Computed values

[optB86b-vdW] 2D heterojunction of monolayer ZrS2 and polar α-In2Se3-structured monolayer In2Te3, 2×2 on √3×√3R30° supercell, mismatch taken by the polar layer, difference toward-ZrS2 minus away-from-ZrS2 dipole (remark: not checked against measurements; rough, as the gap is nearly or fully closed; sensitive to the choice of valence shells): ΔE/A = -0.71 meV/Å^2